Simulation summary

According to rev-vdW-DF2, Co(acac)3 adsorbed on Co/Si-terminated CoSi(100) precovered with 5.1 Cl per nm² (1.56 nm² cell, acac: acetylacetonate) (remark: this method missed its lab check on clean surfaces) has an E_ads (negative if bound) of -0.69 eV.

According to optB88-vdW//rev-vdW-DF2, the reaction Rh(CH2CHCH2)(CO)2(g) + 3 HCOOH(g) → Rh(s) + 8 CO(g) + 11/2 H2(g) (remark: this method missed its lab check, putting depositions too far uphill) has an electronic energy change of the reaction, ΔE of 7.89 eV, a free energy change of the reaction at 200 °C, 1 bar of each gas of 0.33 eV, a free energy change of the reaction at 300 °C, 1 bar of each gas of -0.95 eV and a free energy change of the reaction at 400 °C, 1 bar of each gas of -2.22 eV.

At the r2SCAN ΔSCF level, O incorporated on the P sublattice paired with a Ga-site vacancy in zinc-blende GaP (charge -2, atom: O with 3 Ga at 1.99 Å, part of the defect) (remark: such values missed their lab check; one k-point can split like atoms by about 0.3 eV) shows an O 1s core-level shift with respect to O_P in the +1 charge state of -0.81 eV, an initial-state contribution to the O 1s core-level shift relative to substitutional O on the P site in charge state +1 of -0.99 eV and a final-state screening term in ΔEB(O 1s) relative to O_P(q = +1) of 0.18 eV.

According to r2SCAN molecular dynamics, a recoil event initiated on the phosphorus sublattice of InP (space group F-43m) ([0.75 0.4 1] knock-on in a 144-atom cell at 0 K, 4-fold coordinated by In, launched 54° from the vector to a bonded neighbour, initial line of flight passing 1.4 Å from the P atom 3.9 Å ahead) (remark: not checked against measurements; may be off, as a trajectory didn't conserve energy well; from the kinematics of one head-on collision with a free atom) has an E_min of Xe ions to transfer Ed (any surviving defect) of 16.8 eV and an electron beam energy threshold for any lasting displacement damage of 130 keV.

According to rev-vdW-DF2, the transition state for F diffusion into Si-terminated NiSi2(111) (Γ_F = 9.8 nm⁻² (5 atoms per cell), only the most weakly bound adatom displaced, between the most stable site 0–2.58 Å deep and the most stable site 2.58–5.16 Å deep) (remark: a whole plane shifted sideways, so it may depend on the slab's size) has a maximum host displacement Δr_max due to all F atoms in the cell of 1.09 Å and a host deformation energy E_def (per cell, all F atoms combined) of 3.47 eV.

According to r2SCAN+rVV10, SiMe3(NMe2) adsorbed on TiN(111), with a full layer of F in the places of the next N (coverage 1.08 per nm², intact) (remark: an idealized termination) has a closest nonbonded contact between adsorbate H and surface Ti of 3.19 Å and a largest Δr(Si–N) upon adsorption of 0.011 Å.

According to r²SCAN, an O atom (bonded to 2 In and 1 Ga; to 3 In and 1 Ga without the defect; 2.86 Å from the defect) at interstitial H (charge -1; as a hydroxyl; nearest metals Zn at 2.3 Å, In at 2.6 Å, Ga at 2.8 Å, In at 2.9 Å and Zn at 3.0 Å) in amorphous In-Ga-Zn oxide (In:Ga:Zn = 5:1:3) (remark: not checked against measurements; a learned potential made the glass; it may ionize in a larger cell; metals trap two of the electrons, and in HSE06 such forms are almost never as stable as charge +1; without the cell's charged background, about 0.2 eV higher per unit of positive charge; with the core hole its sign may differ) has an O 1s XPS binding energy shift (initial-state approximation) referenced to the mean of all O sites in the defect-free film of -0.32 eV and an O 1s binding energy shift in the initial-state approximation, relative to the same atom without the defect of -0.01 eV.

According to GGA-PBEsol, a supported Al_5 cluster on 1L SnS2 (1T polytype) (without surface reaction) (remark: the same calculation in r2SCAN+rVV10 missed its lab check; a larger cell may hold a lower, longer shape; rests on an intact structure that is metastable against reacting with the surface) has a heaped or upright minus flat-lying energy difference of -0.18 eV.